Simulation summary

## rhombohedral barium metatitanate, N dopant on an O site (NO)
DFT (r2SCAN) results
remark: the spin is unsure
number of unpaired electrons in the +5 charge state: 0.0
number of unpaired electrons in the +4 charge state: 1
number of unpaired electrons in the +3 charge state: 0.0
number of unpaired electrons in the +1 charge state: 2
number of unpaired electrons in the 0 charge state: 1
number of unpaired electrons in the -1 charge state: 0.0

## amorphous Al₂O₃ capped with amorphous ZrO₂, O atom (bonded to 3 Zr at 2.07 to 2.15 Å; 2.0 Å from the defect's centre; 3.9 Å into the amorphous ZrO2 from the interface) at an O vacancy (charge +2; 5.7 Å into the amorphous ZrO2 from the interface) in a stack
HSE06 ΔSCF results
remark: atoms' shifts narrowly missed their lab check; one small model of the interface; includes a wider rearrangement of the stack
oxygen 1s binding energy minus its average over the interior of the amorphous ZrO₂ lacking the defect: 0.96 eV

## amorphous mixed oxide of indium, gallium and zinc in the atomic proportions 2:1:3, O atom (of a hydroxyl; neighbours Ga at 2.00 Å (which has 5 O), Zn at 2.04 Å (4 O), In at 2.35 Å (6 O); H at 0.974 Å; 0.97 Å from the defect) at interstitial H (charge +1; as a hydroxyl; nearest metals Ga at 2.4 Å, In at 2.5 Å, Zn at 2.6 Å, Zn at 2.7 Å and In at 3.2 Å), broadened by 1 eV, energy scale aligned to the experimental peak of ZnO
LAK with a full core hole on r2SCAN geometries results
remark: such values missed their lab check; a learned potential made the glass; includes a lasting rearrangement of the glass
O K-edge absorption onset at a cross section of 0.25 Mb: 533.52 eV
center of gravity of the O K-edge absorption from 528 to 548 eV: 539.62 eV
E_peak (O K-edge XAS, peak 1 of 3): 535.8 eV
energy of the 2nd of 3 peaks in the O K-edge XANES: 539.2 eV
E_peak (O K-edge absorption, peak 3 of 3): 541.2 eV

## unpassivated Si(111) surface in the 2×2 adatom–rest-atom structure, surface Si atom (bonded to 3 Si, and to Cl of the adsorbate; 1.2 Å below the adsorbate-free surface's top heavy atom) beside reacted ZrCl4 (split into Cl3Zr (on Si) and Cl (on Si)), adsorbed at an areal density of 0.65/nm²
r2SCAN+rVV10 results
remark: the real surface's full reconstruction is left out; other products may be lower
bond length d(Si-Si): 2.34 angstrom
surface–adsorbate Si–Cl bond length: 2.09 angstrom

## gaseous BCl2(NH3), name: amminedichloroboron
binary-encounter-Bethe (BEB) theory on G0W0 levels//ωB97X-D3(BJ) results
remark: not checked against measurements
total electron-impact ionization cross section at 50 eV: 12.5 Å²
total electron-impact ionization cross section at 70 eV: 12.9 Å²
total electron-impact ionization cross section at 100 eV: 12.2 Å²
total electron-impact ionization cross section at 200 eV: 9.37 Å²
total electron-impact ionization cross section at 500 eV: 5.35 Å²
total electron-impact ionization cross section at 1000 eV: 3.21 Å²

## monoclinic HfO2 (space group P21/c), Zr on Hf's site next to interstitial Cu, charge 0, spin 1/2, about C1 symmetry, nucleus: Hf with 7 O at 2.04 to 2.28 Å, 3.45 Å from the atom with the most spin
hybrid DFT (HSE06) results
remark: this charge is never the stable one
atomic spin population (Voronoi partitioning): 0.017 electrons
s-orbital spin population in the atom's PAW sphere: 0.001 electrons
PAW-sphere p spin population of the atom: 0.001 electrons
integrated d spin density inside the atomic PAW sphere: 0.016 electrons

## β-Si₃N₄(0001) with 6.0 NH₂/nm² and 6.0 NH/nm², band of the N-H stretch of weakly hydrogen-bonded NH bonded to two Si (one mode per cell) at the reacting site after the step N-H* + MoCl5 → N-MoCl4* + HCl, 1.5 nm² surface cell
r2SCAN+rVV10 results
remark: such values missed their lab check in r2SCAN+rVV10; other bonds also changed, which the equation doesn't show; the product may have lower forms; rough for a hydrogen-bonded group
anharmonic vibrational frequency in the Morse approximation: 3312 cm^-1

## the reaction COH* → CO* + H* on Hf/N-terminated HfN(100)
rev-vdW-DF2 results
r(O···H) of the scissile bond in the transition structure: 1.29 angstrom
transition-state imaginary-mode wavenumber with immobile slab atoms, sign dropped: 1456 cm^-1
Q_ads^TS (Bader, net): -0.88 e
zero-point vibrational energy correction to the forward reaction barrier: -0.16 eV

## clean In-adatom InN(0001)-(2×2) surface, reaction Si2H6(g) → SiH3* + SiH3* (dissociative adsorption; SiH3 goes to the In adatom and SiH3 to the In rest atom) at an adatom and the nearest rest atom (bare In and bare In), 1.30 nm² supercell
r2SCAN+rVV10 results
remark: not checked against measurements; its electronic state is in doubt; the surface has already gained unpaired spins
E_ads of the unreacted molecule (negative = bound): -0.64 eV

## IGZO (ZnInGaO₄) (space group R3m), interstitial B atom (Bᵢ), orientationally averaged, ordered configuration, 1×10²⁰ cm⁻³ defects in the +3 charge state, without scattering by free carriers
r2SCAN + T-matrix and Boltzmann transport results
remark: this method missed its lab check on dopants that give free carriers; the defect's scattering is probably a little low; the real, disordered material conducts heat much less well; probably a little high, from the phonon mesh
phonon thermal conductivity degradation (T = 300 K): 40 %
excess thermal resistivity at room temperature: 28 m K/kW

## Ti(C₆H₆)₂ on the Si/Ti-terminated (0001) surface of Ti₅Si₃
r2SCAN+rVV10//rev-vdW-DF2 results
remark: the same calculation in rev-vdW-DF2 missed its lab check; run without spin, with rev-vdW-DF2's change with spin added
adsorption energy, with more negative values meaning stronger binding: -2.69 eV
ΔEf (vs. Ti(s), CH₄(g), H₂(g)): 11.62 eV

## Sc+V co-substituted HfO₂ with the tetragonal P42/nmc structure (cation-site fractions: 9.38% Sc, 9.38% V), σ = 0, single SQS configuration, Hf₂₆Sc₃V₃O₆₄
DFT (LDA) results
remark: not checked against measurements; the tetragonal cell is distorted, and is tetragonal only on average; the cell is held, and may deform if free
average high-frequency dielectric constant ε∞: 5.47

## W vacancy near the amorphous HfO₂/monolayer WS₂ interface, 3.1 Å inside the 1L-WS₂ from interface 2, site with 6 bonds to S
HSE06+D3(BJ) results
remark: one site in one model
net magnetic moment (spin only) in charge state +3: 1 Bohr magnetons
smallest S-S interatomic distance across the vacant site (charge state +3): 2.91 angstrom
largest local magnetic moment by Hirshfeld analysis, on S, charge state +3: 0.48 Bohr magnetons

## O vacancy with 2 added H atoms near the amorphous La₂O₃/amorphous SiO₂ interface, within non-crystalline SiO₂, 6.0 Å from interface no. 1
DFT (r2SCAN) results
remark: one site in one model; not checked against measurements
Eb (positive = bound) vs. 2 isolated interstitial H atoms 3.5 Å into a-SiO₂, EF at midgap of a-La₂O₃: 1.36 eV
binding energy relative to 2 separated H interstitials 3.5 Å deep in amorphous SiO₂ (positive for binding), with the Fermi level at the a-La₂O₃ CBM: 0.81 eV

## the reaction MoO2I2* + B* → MoO2I* + BI* on Mo(110) precovered with 23.2 B per nm², 1.12 nm² cell
rev-vdW-DF2 results
remark: this method missed its lab check on clean surfaces' barriers; the path may rise further; only an estimate, as no saddle converged
activation energy Ea (reference: reactants adsorbed separately): 0.72 eV

## the gas-phase protolysis Ti(N(CH3)2)3Cp + N2H4 → Ti(N(CH3)2)2(NH2NH)Cp + HN(CH3)2
PW6B95-D3(BJ)//ωB97X-D3(BJ) results
remark: the same calculation in ωB97M-V missed its lab check on transition metals' reaction enthalpies
ΔrH(298 K): -10.6 kJ/mol

## the reaction Al(C2H5)3* → Al(C2H5)2* + C2H5* on Al/Sc-terminated Al3Sc(111) precovered with 2.5 acac per nm², 2.03 nm² cell, acac: acetylacetonate
rev-vdW-DF2 results
remark: the layer rearranges into a higher form than its reference, and a lower one may exist
r(Al···C) of the scissile bond in the transition structure: 2.93 angstrom
transition-state imaginary-mode wavenumber with immobile slab atoms, sign dropped: 35 cm^-1
Q_ads^TS (Bader, net): -0.06 e
zero-point vibrational energy correction to the forward reaction barrier: -0.02 eV

## iridium monosilicide (IrSi) (space group Pnma), Pd in solid solution, rich limits from the elemental reference phases or the onset of spontaneous vacancy formation, neglecting secondary compound phases
optB86b-vdW on r2SCAN geometries results
remark: not checked against measurements
activation energy for interstitial diffusion at equilibrium under Ir-rich conditions, referenced to the most stable site: 3.31 eV
activation energy for interstitial diffusion at equilibrium under Si-rich conditions, referenced to the most stable site: 4.60 eV

## LaF₃ (0001) surface, ligand transfer F* + BCl3 → Cl* + BFCl2, which hands Cl to a top La atom (originally bonded to 9 F; already with 1 Cl in place of as many F), 1.33 nm² supercell
r2SCAN+rVV10 results
remark: other bonds change too
interatomic Cl-La distance in the activated complex (bond made by the reaction): 3.20 angstrom
interatomic B-F distance in the activated complex (bond made by the reaction): 1.39 angstrom
interatomic B-Cl distance in the activated complex (bond cleaved by the reaction): 1.96 angstrom
F–La separation at the saddle point (shortest of 3 bonds broken in the reaction): 2.78 angstrom
F–La separation at the saddle point (longest of 3 bonds broken in the reaction): 5.00 angstrom
lower bound on the barrier's imaginary frequency along the reaction coordinate at the transition state: 29 cm^-1

## uncovered (110) face of copper, Co atom (in C6H5CoO; bonded to 6 C, and to 4 Cu of the surface) of the adsorbed product of the step CoCp(CO)2 → Co(C5H5)(CO)* + CO*, adsorbed at an areal density of 0.93/nm²
RPBE ΔSCF on r2SCAN+rVV10 geometries results
remark: not checked against measurements; the product may have lower forms; less sure for a transition metal in a compound
core-level Co 2p3/2 binding-energy shift (relative to Co bonded to 7 C in gaseous CoCp(CO)2, after adding the adsorbate-free surface's work function): -3.62 eV

## alpha-quartz GeO2 (space group P3121), vacancy of Ge next to interstitial H, charge -1, C1 symmetry, local vibrational mode: the highest of 5, mainly a stretch of O-H
HSE06 at r2SCAN's lattice results
remark: rough, as the stretch pulls hard on its neighbours
vibrational wavenumber in the harmonic approximation using a cell with 72 sites and a single k point: 2743 cm^-1

## amorphous gallium zinc oxide with an atomic Ga:Zn ratio of 1:1, O atom (of a hydroxyl; neighbours Ga at 1.88 Å (which has 4 O), Zn at 2.00 Å (5 O); H at 0.966 Å; 0.97 Å from the defect) at interstitial H (charge +1; as a hydroxyl; nearest metals Ga at 2.4 Å, Zn at 2.4 Å, Ga at 3.0 Å, Zn at 3.1 Å and Zn at 3.5 Å)
LAK on r2SCAN geometries results
remark: such values missed their lab check; a learned potential made the glass; the sign means little, as η is near 1
oxygen-17 quadrupolar coupling C_Q: -6.91 MHz
asymmetry ηQ of the quadrupole coupling tensor: 0.85

## alpha-aluminum(III) oxide (space group R-3c), Zr dopant on an Al site adjacent to a Zr dopant on an Al site (ZrAl–ZrAl), charge +1, spin 1/2, about D3 symmetry, nucleus: O with 2 Al at 1.86 Å and 2 Zr at 2.16 Å, 2.16 Å from the atom with the most spin, mean of 3 alike
hybrid DFT (HSE06) results
¹⁷O A_iso: -6.90 MHz
anisotropic ¹⁷O hyperfine coupling constant b (A∥ = a + 2b): -5.19 MHz
eQV_zz/h at the ¹⁷O nucleus: -2.97 MHz
asymmetry of the EFG tensor: 0.61
atomic spin population (Voronoi partitioning): 0.051 electrons
s-orbital spin population in the atom's PAW sphere: 0.001 electrons

## 4H-carborundum, Be dopant on a C site (BeC), 4H polytype, charge -2, on the C site with 4 Si at 1.89 Å, atom: C with 4 Si at 1.84 to 1.91 Å, 3.1 Å from the defect
DFT (r2SCAN) results
remark: metastable, as the same atoms form a lower defect
QTAIM atomic charge of C in the ground state: -2.75 e
change in C Bader charge relative to the perfect crystal: -0.02 e

## cubic gallium monoarsenide, S dopant on an As site adjacent to a vacant Ga site (SAs–VGa), charge 0, spin 1, about Cs symmetry, nucleus: S with 3 Ga at 2.37 Å, part of the defect, 4.01 Å from the atom with the most spin
PBEsol on HSE06 geometries results
remark: the ground state is unsure; the isotropic part lacks core polarization
isotropic ³³S hyperfine constant: 0.01 MHz
uniaxial hyperfine constant (A∥ − a)/2 of sulfur-33: -0.37 MHz

## wurtzite gallium mononitride, Os dopant on a Ga site (OsGa), minimum-energy configuration at every charge state
DFT (r2SCAN) results
remark: not checked against measurements
P_min (q = +2, EF at VBM), lowest principal value of the elastic dipole tensor Pij (P > 0 for expansion): 1.2 eV
intermediate principal value of the force dipole tensor (elastic dipole, positive for dilation of the crystal) in the +2 charge state, EF at the valence band top: 9.3 eV
maximum principal elastic dipole, charge +2, EF − E_VBM = 0 (positive for expansion): 10.1 eV

## the gas-phase ligand exchange Al(C2H5)3 + SiCl(CH3)3 → Al(C2H5)2Cl + Si(CH2CH3)(CH3)3
transition-state theory with Eckart tunneling on r2SCAN-D4//ωB97X-D3(BJ) results
remark: not checked against measurements
log10(k∞/cm³ molecule⁻¹ s⁻¹) at 100 °C: -27.4
log10(k∞/cm³ molecule⁻¹ s⁻¹) at 200 °C: -25.0
log10(k∞/cm³ molecule⁻¹ s⁻¹) at 300 °C: -23.4
log10(k∞/cm³ molecule⁻¹ s⁻¹) at 400 °C: -22.3

## NH2 adsorbed on Ir(111) precovered with 2.9 CH2CHCH2 per nm², 1.03 nm² cell
r2SCAN+rVV10//rev-vdW-DF2 results
remark: the same calculation in rev-vdW-DF2 missed its lab check on clean surfaces
formation energy (reference species: NH₃(g), H₂(g)): -0.35 eV
adsorption energy difference from the bare surface (positive if weaker): 0.26 eV

## B1 magnesium monoxide, Al dopant on a Mg site adjacent to a B dopant on a Mg site (AlMg–BMg), charge +1, spin 1/2, about Cs symmetry, nucleus: Mg with 6 O at 2.04 to 2.12 Å and 1 B at 2.53 Å, 2.53 Å from the atom with the most spin
hybrid DFT (HSE06) results
CQ(²⁵Mg): -1.53 MHz
asymmetry of the EFG tensor: 0.35
atomic spin population (Voronoi partitioning): 0.006 electrons
s-orbital spin population in the atom's PAW sphere: 0.002 electrons

## elemental ruthenium (Ru) (space group P6₃/mmc), Cu-S complex formed by replacing two Ru atoms with one Cu and one S, 2.36 Å pair in a 96-site cell, parent sites 2.71 Å apart, 4 host atoms common to both first shells
PBEsol on rescaled r2SCAN geometries results
remark: the same calculation in r2SCAN missed its lab check on indium's pairs in Cu and Ag
binding energy Eb (positive values indicate an attractive interaction): 0.090 eV

## Ti interstitial near the SiO₂/Si(001) interface (model 2), 1.0 Å into the Si from interface 1, bonded to 3 O + 1 Si at charge +2, bonded to 3 O + 1 Si at charge -1, Fermi level at the VBM of Si, against hcp Ti
hybrid DFT (HSE06) results
remark: one site in one model; not converged with the cell's size; a hybrid's energy for a metal is a doubtful reference; not checked against measurements
defect formation energy in charge state +2: -0.04 eV

## Si₃₀C₁₀O₅₅H₃₀ supercell representing OSG (SiCOH) with 1 terminal methyl per 3 Si, reaction Si-O + CH3OH → Si-OCH3 + H-O of one molecule with one Si-O bond, one 1.63 Å bond in a 126° Si–O–Si bridge, selected for low TS energy, attacked Si center bearing 4 O, leaving O shared by 2 Si, evaluated prior to the molecule's arrival
r2SCAN+rVV10 results
remark: the glass is a bond-switching model
net charge on the attacked Si by Bader partitioning: 3.26 e
q_Bader(leaving O): -1.63 e